Ge2PbSi (space group C2/m), +3% uniaxial strain parallel to [010]
functional: SCAN
computed band gap: 0.00 eV

InLi2O4Rh (space group P2/m)
functional: DD-r²SCANH
computed smallest direct gap: 3.874 eV

AlInGa2As3Sb (space group Amm2), +1.5% biaxial strain in the (001) plane
functional: DFT (PBEsol)
remark: without LO-TO splitting
top optical phonon: 313 cm-1

VNi (space group P21/m), -1.6% uniaxial strain along [010]
functional: HSE06 hybrid DFT
computed band gap: 0.00 eV

ordered Hg0.375Cd0.625S0.625Se0.375 (space group P3m1), with the lattice vectors of Hg3Zn5S5Se3
functional: DFT (PBEsol)
remark: without LO-TO splitting
top optical phonon: 350 cm-1

Br4CdSn (space group C2/m)
functional: r²SCAN+rVV10
computed band gap: 2.41 eV

AsGa2InN2 (space group P3m1), under biaxial strain of +3.6% in the (10-10) plane
functional: HISS
volume: 16.6 Å³/atom

AgSScSe (space group Cm)
functional: DFT (PBEsol)
mean electron mass: 0.40 m_e